First-principles data

We ran PBE+D3(BJ) on SnPtS₄ (space group C2/m) and found that its a-axis length is 12.91 angstrom, its b-axis lattice constant is 3.607 angstrom, its unit-cell parameter c is 12.45 angstrom, its calculated density is 5.869 g/cc, its average distance from each atom to its closest neighbor is 2.446 angstrom and its lattice angle β of the conventional cell is 120.4 degrees.
We ran DFT (PBE) on a neutral missing oxygen atom (v_O) (next to 2 Ge and 1 Si) in SiGeO₄ (space group Cmmm) (vs. pure elements, 24 atoms/cell) and found that its defect formation energy is 4.35 eV.
When an oxygen atom occupying a nitrogen lattice site (O_N) in rock-salt indium nitride (25% O substitution) is calculated with PBEsol+SOC, the density of states within about 0.4 eV of the Fermi energy is 0.151 states/eV per atom.
When Cd substituting for In in Sc2InN3 (space group P-3m1) (1 in 8) is calculated with DFT (r2SCAN) (remark: doubtful), the substitutional energy is 1.77 eV.
We ran PET-OMAD-S+D3(BJ) (machine-learned potential) on a two-dimensional structure of epsilon-gallium selenide (number of layers: 1) and found that its cleavage energy is 0.48 J/m².
We ran PET-OMat-S+D3(BJ) (machine-learned potential) on a bismuth atom occupying a tellurium lattice site (Bi_Te) (site 1 of 2) in In₃GaTe₂Se₂ (space group P3m1) (sublattice concentration 1/8) and found that its substitutional energy is 1.38 eV.
When β-cobalt (001) (19.1 Å thin film) is calculated with DFT-LDA, the net magnetic moment μ is 1.59 μ_B/atom.
We ran DFT (PBE) on Ni₃Sb (space group Pmmn) and found that its density of states within about 0.2 eV of the Fermi energy is 0.775 states/eV per atom.
We ran DFT-LDA on Mg₃Zn₂O₅ (space group C2/m) and found that its a-axis length is 9.828 angstrom, its b-axis lattice constant is 2.964 angstrom, its unit-cell parameter c is 7.243 angstrom, its calculated density is 5.131 g/cc, its average distance from each atom to its closest neighbor is 2.083 angstrom and its lattice angle β of the conventional cell is 119.5 degrees.
When rock-salt strontium sulfide (001) (space group Fm3̄m) (8.9 Å thin film) is calculated with DFT-LDA, the E_vac − E_VBM is 4.72 eV.
We ran DFT (PBE) on a phosphorus atom occupying a sulfur lattice site (P_S) (site 2 of 4) in a sheet of Sn₃S₄Se₂ (sublattice concentration 1/12) (remark: doubtful) and found that its work function φ is 6.09 eV.
We ran PET-OMAD-S (machine-learned potential) on A15 Nb₃Pt and found that its longitudinal wave velocity of the polycrystalline aggregate is 5.061 km/s, its isotropic aggregate V_S is 2.547 km/s and its elastic-constant Debye temperature T_D is 331.4 K.